With harmonic transition-state theory on rev-vdW-DF2, we obtain for COH(ads) → OH(ads) + C(ads) on mixed-terminated (Al/Ir) IrAl(110) (remark: this method missed its lab check on barriers) a log10 k_fwd (s⁻¹) at 200 °C of 2.6, a log10 k_fwd (s⁻¹) at 300 °C of 4.4, a log10 k_fwd (s⁻¹) at 400 °C of 5.6 and a 300 °C reverse rate constant per site at unit coverages, log10(k/s⁻¹) of 7.7. With harmonic transition-state theory on r²SCAN+rVV10//rev-vdW-DF2, we obtain for the reaction SiF* → F* + Si* on Si-terminated C54-TiSi2(111) precovered with 8.8 Si per nm² (periodic surface cell of 1.36 square nanometres) (remark: the same calculation in rev-vdW-DF2 missed its lab check on clean surfaces' barriers) a log10 k_fwd (s⁻¹) at 200 °C of 0.0, a log10 k_fwd (s⁻¹) at 300 °C of 2.3, a log10 k_fwd (s⁻¹) at 400 °C of 3.8 and a 300 °C reverse rate constant per site at unit coverages, log10(k/s⁻¹) of 3.5. With harmonic transition-state theory on rev-vdW-DF2, we obtain for the reaction CH2N* → HCN* + H* on W(110) (remark: this method missed its lab check on barriers) a log10 k_fwd (s⁻¹) at 200 °C of 10.4, a log10 k_fwd (s⁻¹) at 300 °C of 10.9, a log10 k_fwd (s⁻¹) at 400 °C of 11.3 and a 300 °C reverse rate constant per site at unit coverages, log10(k/s⁻¹) of 2.5. Calculations on the reaction Ru(cymene)* + O* → Ru(cyclo[C(CH(CH3)2)CHCHC(CH2)CHCH])* + OH* on Ru(0001) (cymene: p-cymene) with harmonic transition-state theory on optB88-vdW//rev-vdW-DF2 (remark: the same calculation in rev-vdW-DF2 missed its lab check on barriers; no saddle, and the path may rise further) yield a log10 of the forward rate constant in site⁻¹ s⁻¹ at 200 °C and unit coverages of -2.1, a log10 of the forward rate constant in site⁻¹ s⁻¹ at 300 °C and unit coverages of 0.4, a log10 of the forward rate constant in site⁻¹ s⁻¹ at 400 °C and unit coverages of 2.2 and a 300 °C reverse rate constant per site at unit coverages, log10(k/s⁻¹) of 4.2. Calculations on the reaction Rh(EtCp)* → Rh* + (EtCp)* on Rh(211) with harmonic transition-state theory on rev-vdW-DF2 (remark: this method missed its lab check on barriers; an earlier saddle may be higher) yield a log10 k_fwd (s⁻¹) at 200 °C of 6.5, a log10 k_fwd (s⁻¹) at 300 °C of 7.6, a log10 k_fwd (s⁻¹) at 400 °C of 8.4 and a 300 °C reverse rate constant per site at unit coverages, log10(k/s⁻¹) of 8.5. With harmonic transition-state theory on RPBE//rev-vdW-DF2, we obtain for SiHN(CH3)2* decomposition to N(CH3)2* and SiH* over the Si-terminated (210) facet of HfSi (lattice parameters ordered b < c < a) a log10 k_fwd (s⁻¹) at 200 °C of 3.8, a log10 k_fwd (s⁻¹) at 300 °C of 5.4, a log10 k_fwd (s⁻¹) at 400 °C of 6.6 and a 300 °C reverse rate constant per site at unit coverages, log10(k/s⁻¹) of 8.1. With harmonic transition-state theory on RPBE//rev-vdW-DF2, we obtain for SiCl2OCH3* → CH3O* + SiCl2* on Si-terminated TaSi2(10-12) a log10 k_fwd (s⁻¹) at 200 °C of 9.5, a log10 k_fwd (s⁻¹) at 300 °C of 10.1, a log10 k_fwd (s⁻¹) at 400 °C of 10.6 and a 300 °C reverse rate constant per site at unit coverages, log10(k/s⁻¹) of 12.7. Calculations on the reaction Ir(CH2CHCH2)3* → Ir(CH2CHCH2)2(CH2CCH2)* + H* on Si-terminated IrSi(011) (axes b < a < c) with harmonic transition-state theory on optB88-vdW//rev-vdW-DF2 (remark: the same calculation in rev-vdW-DF2 missed its lab check on barriers) yield a log10 k_fwd (s⁻¹) at 200 °C of -0.1, a log10 k_fwd (s⁻¹) at 300 °C of 2.4, a log10 k_fwd (s⁻¹) at 400 °C of 4.1, a 300 °C reverse rate constant per site at unit coverages, log10(k/s⁻¹) of -5.0 and a log10 of the fraction of gas-phase collisions with the surface that lead to reaction at 300 °C of 0.0. With harmonic transition-state theory on RPBE//rev-vdW-DF2, we obtain for MoO2Cl2* → MoO2Cl* + Cl* on Mo(110) precovered with 7.1 NH/nm² (periodic surface cell of 1.12 square nanometres) (remark: the layer rearranges into a higher form than its reference, and a lower one may exist; an adsorbed state may be short-lived; it may split as it lands; the layer has a lower arrangement that the search missed; the search may have missed a lower arrangement of the layer; may be too fast, as any rise to the separated fragments isn't counted) a log10 k_fwd (s⁻¹) at 200 °C of 11.1, a log10 k_fwd (s⁻¹) at 300 °C of 11.4 and a log10 k_fwd (s⁻¹) at 400 °C of 11.7. With harmonic transition-state theory on RPBE//rev-vdW-DF2, we obtain for Hf(NH)Br2(a) → HfBr2(a) + NH(a), HfN(100), Hf/N termination (remark: the program warned about an electronic state) a log10 k_fwd (s⁻¹) at 200 °C of -8.9, a log10 k_fwd (s⁻¹) at 300 °C of -5.1, a log10 k_fwd (s⁻¹) at 400 °C of -2.4 and a 300 °C reverse rate constant per site at unit coverages, log10(k/s⁻¹) of 6.0. Calculations on the dissociation of adsorbed CH3N(CH)CH2CN(CH3)CH3 into adsorbed CH3N(CH)CH2CN(CH2)CH3 and H on Co(0001) with harmonic transition-state theory on rev-vdW-DF2 (remark: this method missed its lab check on barriers) yield a log10 k_fwd (s⁻¹) at 200 °C of 5.4, a log10 k_fwd (s⁻¹) at 300 °C of 6.7, a log10 k_fwd (s⁻¹) at 400 °C of 7.7 and a 300 °C reverse rate constant per site at unit coverages, log10(k/s⁻¹) of 5.2. Calculations on the dissociation of adsorbed CH3CH2I into adsorbed CH2CH2I and H on Ir(111) with harmonic transition-state theory on r²SCAN+rVV10//rev-vdW-DF2 (remark: the same calculation in rev-vdW-DF2 missed its lab check on barriers; further bonds break past the saddle) yield a log10 k_fwd (s⁻¹) at 200 °C of 11.3, a log10 k_fwd (s⁻¹) at 300 °C of 11.5, a log10 k_fwd (s⁻¹) at 400 °C of 11.7, a 300 °C reverse rate constant per site at unit coverages, log10(k/s⁻¹) of 9.5 and a log10 of the fraction of gas-phase collisions with the surface that lead to reaction at 300 °C of 0.0. With harmonic transition-state theory on rev-vdW-DF2, we obtain for the reaction Ti(HN(CH3)2)(NH2)* → Ti(NH2)* + HN(CH3)2* on N/Ti-terminated TiN(100) (remark: this method missed its lab check on barriers) a log10 k_fwd (s⁻¹) at 200 °C of 2.6, a log10 k_fwd (s⁻¹) at 300 °C of 4.3, a log10 k_fwd (s⁻¹) at 400 °C of 5.6 and a 300 °C reverse rate constant per site at unit coverages, log10(k/s⁻¹) of 8.5. Calculations on CH2CH(a) → CH2(a) + CH(a), NiSi(111), Ni/Si termination with harmonic transition-state theory on RPBE//rev-vdW-DF2 (remark: the barrier may be too low, as DFT didn't follow the whole path) yield a log10 k_fwd (s⁻¹) at 200 °C of -6.4, a log10 k_fwd (s⁻¹) at 300 °C of -3.0, a log10 k_fwd (s⁻¹) at 400 °C of -0.5 and a 300 °C reverse rate constant per site at unit coverages, log10(k/s⁻¹) of 0.4. With harmonic transition-state theory on rev-vdW-DF2, we obtain for the reaction Mo(N(CH3)2)2(NH2)* → Mo(HN(CH3)2)(N(CH3)2)(NH)* on Mo/N-terminated β-Mo2N(001) (remark: this method missed its lab check on barriers) a log10 k_fwd (s⁻¹) at 200 °C of 2.1, a log10 k_fwd (s⁻¹) at 300 °C of 4.0, a log10 k_fwd (s⁻¹) at 400 °C of 5.3 and a log10 k_r (s⁻¹) for the reverse reaction at 300 °C of 6.2. With harmonic transition-state theory on optB88-vdW//rev-vdW-DF2, we obtain for the reaction Ta(N(CH3)2)(NH3)* → Ta(HN(CH3)2)(NH2)* on N-terminated ε-TaN(10-11) (remark: the same calculation in rev-vdW-DF2 missed its lab check on barriers) a log10 k_fwd (s⁻¹) at 200 °C of 3.5, a log10 k_fwd (s⁻¹) at 300 °C of 5.1, a log10 k_fwd (s⁻¹) at 400 °C of 6.2 and a log10 k_r (s⁻¹) for the reverse reaction at 300 °C of 4.2. Calculations on the reaction HN(CH3)2* → N(CH3)2* + H* on Si-terminated NiSi2(111) with harmonic transition-state theory on optB88-vdW//rev-vdW-DF2 (remark: the same calculation in rev-vdW-DF2 missed its lab check on barriers) yield a log10 k_fwd (s⁻¹) at 200 °C of 3.9, a log10 k_fwd (s⁻¹) at 300 °C of 5.5, a log10 k_fwd (s⁻¹) at 400 °C of 6.6, a 300 °C reverse rate constant per site at unit coverages, log10(k/s⁻¹) of 1.9 and a log10 of the fraction of gas-phase collisions with the surface that lead to reaction at 300 °C of -1.9. Calculations on the reaction Cu(iPr-amd)* + O* → Cu(CH3CH(CH3)NC(CH3)NC(CH3)CH3)* + OH* on Cu(111) (iPr-amd: N,N'-diisopropylacetamidinate) with harmonic transition-state theory on rev-vdW-DF2 (remark: this method missed its lab check on barriers) yield a log10 of the forward rate constant in site⁻¹ s⁻¹ at 200 °C and unit coverages of 7.6, a log10 of the forward rate constant in site⁻¹ s⁻¹ at 300 °C and unit coverages of 8.7, a log10 of the forward rate constant in site⁻¹ s⁻¹ at 400 °C and unit coverages of 9.5 and a 300 °C reverse rate constant per site at unit coverages, log10(k/s⁻¹) of 1.2. With harmonic transition-state theory on RPBE//rev-vdW-DF2, we obtain for CH3NCH* decomposition to CH3N* and CH* over the Si-terminated (210) facet of TiSi (lattice parameters ordered b < c < a) a log10 k_fwd (s⁻¹) at 200 °C of 4.0, a log10 k_fwd (s⁻¹) at 300 °C of 5.7, a log10 k_fwd (s⁻¹) at 400 °C of 6.9 and a 300 °C reverse rate constant per site at unit coverages, log10(k/s⁻¹) of -2.2. Calculations on the reaction HI* → H* + I* on Al/Ni-terminated NiAl(110) precovered with 10.7 O per nm² (0.94 nm² cell) with harmonic transition-state theory on r²SCAN+rVV10//rev-vdW-DF2 (remark: the same calculation in rev-vdW-DF2 missed its lab check on clean surfaces' barriers; the surface itself rearranges; an adsorbed state may be short-lived; the saddle is mainly another motion than the bond's breaking) yield a log10 k_fwd (s⁻¹) at 200 °C of 10.9, a log10 k_fwd (s⁻¹) at 300 °C of 11.3 and a log10 k_fwd (s⁻¹) at 400 °C of 11.6. With harmonic transition-state theory on optB88-vdW//rev-vdW-DF2, we obtain for the reaction between adsorbed Al(CH3CH(CH2)CH3)2 and adsorbed TaI5 yielding Al(CH3CH(CH2)CH3)2I and TaI4 adsorbates on aluminum-terminated Al3Ta(110) (remark: the same calculation in rev-vdW-DF2 missed its lab check on barriers; close to its periodic image, so may depend on the cell's size; a lower minimum lies just before the saddle) a log10 of the forward rate constant in site⁻¹ s⁻¹ at 200 °C and unit coverages of 13.0, a log10 of the forward rate constant in site⁻¹ s⁻¹ at 300 °C and unit coverages of 13.1 and a log10 of the forward rate constant in site⁻¹ s⁻¹ at 400 °C and unit coverages of 12.9. With harmonic transition-state theory on rev-vdW-DF2, we obtain for the dissociation of adsorbed SiClF into adsorbed SiF and adsorbed Cl on the Ru/Si-terminated (110) surface of CsCl-type RuSi (remark: this method missed its lab check on barriers) a log10 k_fwd (s⁻¹) at 200 °C of 6.2, a log10 k_fwd (s⁻¹) at 300 °C of 7.3, a log10 k_fwd (s⁻¹) at 400 °C of 8.1 and a 300 °C reverse rate constant per site at unit coverages, log10(k/s⁻¹) of 11.1. Calculations on the CHCHCHC* fragmentation step giving CHCHC* + CH* on a θ-CuAl2(001) slab terminated by Al with harmonic transition-state theory on optB88-vdW//rev-vdW-DF2 (remark: the same calculation in rev-vdW-DF2 missed its lab check on barriers) yield a log10 k_fwd (s⁻¹) at 200 °C of 2.0, a log10 k_fwd (s⁻¹) at 300 °C of 4.0, a log10 k_fwd (s⁻¹) at 400 °C of 5.4 and a 300 °C reverse rate constant per site at unit coverages, log10(k/s⁻¹) of -0.9. With harmonic transition-state theory on rev-vdW-DF2, we obtain for *CH3CCCCH3 → *CH3CCCCH2 + *H on the Co/Si-terminated CoSi2(110) facet (remark: this method missed its lab check on barriers) a log10 k_fwd (s⁻¹) at 200 °C of 7.4, a log10 k_fwd (s⁻¹) at 300 °C of 8.2, a log10 k_fwd (s⁻¹) at 400 °C of 8.7 and a 300 °C reverse rate constant per site at unit coverages, log10(k/s⁻¹) of 9.1. Calculations on the elementary step CCHC(CHC)CHC* + * → CCHCCHC* + CHC* on Ni(111) with harmonic transition-state theory on optB88-vdW//rev-vdW-DF2 (remark: the same calculation in rev-vdW-DF2 missed its lab check on barriers) yield a log10 k_fwd (s⁻¹) at 200 °C of 0.3, a log10 k_fwd (s⁻¹) at 300 °C of 2.6, a log10 k_fwd (s⁻¹) at 400 °C of 4.3 and a 300 °C reverse rate constant per site at unit coverages, log10(k/s⁻¹) of 3.9. Calculations on dissociation of adsorbed SiH2F2 into SiHF2* and H* on Si-terminated Mo3Si(110) with harmonic transition-state theory on optB88-vdW//rev-vdW-DF2 (remark: the same calculation in rev-vdW-DF2 missed its lab check on barriers; no saddle was found on the path) yield a log10 k_fwd (s⁻¹) at 200 °C of 9.4, a log10 k_fwd (s⁻¹) at 300 °C of 10.1, a log10 k_fwd (s⁻¹) at 400 °C of 10.7 and a log10 of the fraction of gas-phase collisions with the surface that lead to reaction at 300 °C of 0.0. Calculations on the reaction Co(EtCp)* + H* → Co* + EtCpH* on Al/Co-terminated CoAl(110) (EtCpH: 1-ethylcyclopentadiene) with harmonic transition-state theory on r²SCAN+rVV10//rev-vdW-DF2 (remark: the same calculation in rev-vdW-DF2 missed its lab check on barriers; the energy of spin polarization is rev-vdW-DF2's; may be too high, as its change with spin is borrowed; the saddle is only one stage's, and another may be higher; DFT didn't follow the whole path; the slab's lower magnetic state isn't used) yield a log10 of the forward rate constant in site⁻¹ s⁻¹ at 200 °C and unit coverages of -12.4, a log10 of the forward rate constant in site⁻¹ s⁻¹ at 300 °C and unit coverages of -8.3 and a log10 of the forward rate constant in site⁻¹ s⁻¹ at 400 °C and unit coverages of -5.4. Calculations on the splitting of surface-bound NH2 into adsorbed NH and one hydrogen adatom on the silicon-terminated (112) face of tetragonal MoSi2 precovered with 9.7 nitrogen atoms per square nanometer (periodic surface cell of 1.24 square nanometres) with harmonic transition-state theory on RPBE//rev-vdW-DF2 (remark: the surface itself rearranges; the layer has a lower arrangement that the search missed; the barrier may be too high, as the path starts above the reactants' lowest state; may include a further rebuilding of the surface; the barrier may be too low, as DFT didn't follow the whole path) yield a log10 k_fwd (s⁻¹) at 200 °C of -10.4, a log10 k_fwd (s⁻¹) at 300 °C of -6.5 and a log10 k_fwd (s⁻¹) at 400 °C of -3.7. With harmonic transition-state theory on r²SCAN+rVV10//rev-vdW-DF2, we obtain for CNH(ads) → NH(ads) + C(ads) on mixed-terminated (Co/Si) CoSi(100) (remark: the same calculation in rev-vdW-DF2 missed its lab check on barriers; the slab's lower magnetic state isn't used) a log10 k_fwd (s⁻¹) at 200 °C of -9.1, a log10 k_fwd (s⁻¹) at 300 °C of -5.7 and a log10 k_fwd (s⁻¹) at 400 °C of -3.3. With harmonic transition-state theory on rev-vdW-DF2, we obtain for Al(CH3CH(CH2)CH3)3Br* → Al(CH3CH(CH2)CH3)2Br* + CH3CH(CH2)CH3* on the Al-terminated Al3Ti(110) surface (remark: this method missed its lab check on barriers; only an estimate, as no saddle converged) a log10 k_fwd (s⁻¹) at 200 °C of 7.2, a log10 k_fwd (s⁻¹) at 300 °C of 8.1, a log10 k_fwd (s⁻¹) at 400 °C of 8.7 and a 300 °C reverse rate constant per site at unit coverages, log10(k/s⁻¹) of 5.5. With harmonic transition-state theory on r²SCAN+rVV10//rev-vdW-DF2, we obtain for *Al(CH3)BrCl → *Al(CH3)Cl + *Br on the Al/Sc-terminated Al3Sc(111) facet (remark: the same calculation in rev-vdW-DF2 missed its lab check on barriers) a log10 k_fwd (s⁻¹) at 200 °C of 10.9, a log10 k_fwd (s⁻¹) at 300 °C of 11.1, a log10 k_fwd (s⁻¹) at 400 °C of 11.3, a 300 °C reverse rate constant per site at unit coverages, log10(k/s⁻¹) of 9.0 and a log10 of the fraction of gas-phase collisions with the surface that lead to reaction at 300 °C of 0.0. Calculations on TiF4(ads) → TiF3(ads) + F(ads) on Al-terminated γ-TiAl(110) with harmonic transition-state theory on optB88-vdW//rev-vdW-DF2 (remark: the same calculation in rev-vdW-DF2 missed its lab check on barriers) yield a log10 k_fwd (s⁻¹) at 200 °C of 2.2, a log10 k_fwd (s⁻¹) at 300 °C of 4.2, a log10 k_fwd (s⁻¹) at 400 °C of 5.6, a 300 °C reverse rate constant per site at unit coverages, log10(k/s⁻¹) of 11.0 and a log10 of the fraction of gas-phase collisions with the surface that lead to reaction at 300 °C of 0.0.